Computed values

Mn at the Σ11 (113) symmetric tilt grain boundary about [11̄0] in bcc Mo, one solute per 0.99 nm² of boundary area / r²SCAN (remark: this method missed its lab check) / E_seg,min (from a bulk Mo substitutional site, negative if bound) -0.69 eV